DFT results

Within r2SCAN with the coupling to phonons, ScMgRuH6 in No. 216 (spin-orbit: if heavy) is found to have an electronic heat capacity coefficient calculated with r2SCAN, after any correction for spin-orbit interaction of 16.31 mJ/(mol K²). Within r2SCAN with the coupling to phonons, Sc8O7 in Fm-3m (spin-orbit: if heavy) is found to have an electronic heat capacity coefficient calculated with r2SCAN, after any correction for spin-orbit interaction of 67.21 mJ/(mol K²).